DFT (r2SCAN) predicts that RhCu2In(100) [I-4m2, #119] (7.8 Å thick film) (remark: doubtful) has an average DOS within approximately ±0.2 eV of the Fermi level of 0.504 states/eV per atom.
DFT (r2SCAN) gives the (001) surface of ScPtGe [Pnma] (14.8 Å film) (remark: doubtful) an average DOS within approximately ±0.2 eV of the Fermi level of 0.457 states/eV per atom.
SG4 predicts that a sheet of Hf2Sn3Se10 [C2/m] (1 layer) has an average DOS within approximately ±0.2 eV of the Fermi level of 0.237 states/eV per atom.
HISS gives Mn3Ga2Al(100) [Cmmm, #65] (3.8 Å thick film) an average DOS within approximately ±0.2 eV of the Fermi level of 0.266 states/eV per atom, a spin polarization ratio near the Fermi energy of 27.65 % and a highest spin magnetic moment among all atomic sites of 4.337 μ_B.
DFT (r2SCAN) predicts that HfIrCoIn(110) [F-43m, #216] (4.5 Å thick film) (remark: doubtful) has an average DOS within approximately ±0.2 eV of the Fermi level of 0.502 states/eV per atom.
DFT (LDA) predicts that a slab cut parallel to the (110) plane of IrCu (t_film ≈ 8 Å, surface ∥ parent {110}_tet) has an average DOS within approximately ±0.2 eV of the Fermi level of 1.111 states/eV per atom.
r2SCAN+rVV10 predicts that V2Ni3 [Cmcm, #63] has an average DOS within approximately ±0.2 eV of the Fermi level of 0.826 states/eV per atom, a spin polarization ratio near the Fermi energy of 6.09 % and a highest spin magnetic moment among all atomic sites of 0.734 μ_B.
hybrid DFT (HSE06) predicts that YScAuAg(110) [P4mm, #99] (9.7 Å thick film) has an average DOS within approximately ±0.2 eV of the Fermi level of 0.718 states/eV per atom.
WC gives La6CO5(010) [C2/m, #12] (5.5 Å thick film) an average DOS within approximately ±0.2 eV of the Fermi level of 0.756 states/eV per atom.
r2SCAN+rVV10 predicts that Pt7Pd2(0001) [P-31m, #162] (6.8 Å thick film) has an average DOS within approximately ±0.2 eV of the Fermi level of 2.231 states/eV per atom.
DFT (PBEsol) predicts that ScV2 [I4/mmm, #139] has an average DOS within approximately ±0.2 eV of the Fermi level of 0.994 states/eV per atom and an average Fermi velocity of 2.673 10⁵ m/s.
vdW-DF2 predicts that Ti2WCu(110) [P4/mmm, #123] (8.9 Å thick film) has an average DOS within approximately ±0.2 eV of the Fermi level of 1.083 states/eV per atom.
DFT (r2SCAN) predicts that the (010) surface of FeNiB2 [P21/m] (7.5 Å film) has an average DOS within approximately ±0.2 eV of the Fermi level of 0.461 states/eV per atom, a spin polarization ratio near the Fermi energy of -5.26 % and a highest spin magnetic moment among all atomic sites of 2.153 μ_B.
DFT (PBEsol) predicts that YbAu2(110) [I4/mmm, #139] (5.2 Å thick film) (remark: doubtful) has an average DOS within approximately ±0.2 eV of the Fermi level of 3.718 states/eV per atom.
HISS+SOC gives TaRh2Ga [P4/mmm, #123] an average DOS within approximately ±0.2 eV of the Fermi level of 0.360 states/eV per atom and an average Fermi velocity of 7.651 10⁵ m/s.
DFT (PBEsol) predicts that AgCu5(110) [Amm2, #38] (4.4 Å thick film) has an average DOS within approximately ±0.2 eV of the Fermi level of 0.304 states/eV per atom.